First-principles data

Crystal  Space group  Method  Remark  Energy of mixing from MgHfPt2Sb2 and MgHfPt2As2 in the I-42d structure [meV/atom]
Mg2Hf2Pt4SbAs3  C2  mBEEF  doubtful: it includes the strain energy of another functional's geometry  13.49
orthorhombic MgHfPt2SbAs  No. 43  mBEEF  doubtful: it includes the strain energy of another functional's geometry  16.87